DFT results

* WSe₆ICl₆ [P1̄], neutral Cl(Se) defect (site 3 of 3), 28-atom supercell: r2SCAN+D3(BJ) density of states N(E) averaged over approximately E_F ± 0.4 eV 0.541 states/eV per atom
* Ir4Pd5 [I4/mmm]: HSEsol density of states N(E) averaged over approximately E_F ± 0.4 eV 0.931 states/eV per atom